Simulation summary

| Compound | System | Theory | Remark | Result |
|---|---|---|---|---|
| Al2O3-on-silicon system with (001) substrate orientation | Al atom (bonded to 4 O at 1.73 to 1.86 Å; 4.3 Å from the defect's centre; 3.2 Å into the amorphous Al2O3 from the interface) at a Si dangling bond (backed by two Si and one O) (charge -1; 0.6 Å into the Si from the interface) in a stack | HSE06 ΔSCF | atoms' shifts narrowly missed their lab check; one small model of the interface; the frozen core made Al's shifts 12% off in test molecules | Al 2p chemical shift relative to the same atom in the absence of the defect -0.13 eV |
| amorphous Al2O3 on an amorphous InGaZnO4 substrate | Al atom (bonded to 3 O at 1.75 to 1.77 Å and 1 N at 1.88 Å; bonded to the added N; 1.8 Å into the amorphous Al2O3 from the interface) at an O vacancy with 2 N in place of 2 O beside it (charge +3; spin moment 1 μB; 0.5 Å into the amorphous Al2O3 from the interface) in a stack | PBEsol ΔSCF on HSE06 geometries | atoms' shifts narrowly missed their lab check; one small model of the interface; the mean of any spin-split line; includes a wider rearrangement of the stack; an unsure alignment; atoms move off their sites; the frozen core made Al's shifts 12% off in test molecules | Al 2p chemical shift relative to the same atom in the absence of the defect 0.51 eV |
| amorphous HfO2 on amorphous Al2O3 | Al atom (bonded to 5 O at 1.71 to 2.10 Å; 3.3 Å from the defect's centre; 0.9 Å into the amorphous Al2O3 from the interface) at an O vacancy with added F (charge +1; 0.1 Å into the amorphous Al2O3 from the interface) in a stack | PBEsol ΔSCF on HSE06 geometries | atoms' shifts narrowly missed their lab check; one small model of the interface; includes a wider rearrangement of the stack; atoms move off their sites; the frozen core made Al's shifts 12% off in test molecules | Al 2p chemical shift relative to the same atom in the absence of the defect 0.04 eV; initial-state part of the defect-induced Al 2p BE shift (same atom, with vs. without the defect) 0.04 eV; final-state (screening) contribution to the Al 2p binding energy shift relative to the same atom in the defect-free structure 0.00 eV |